With r2SCAN, we obtain for Nb6O (C2/m, monoclinic) an imaginary part of the interband dielectric function at 3 eV of 20 and an imaginary part of the interband dielectric function at 5 eV of 13.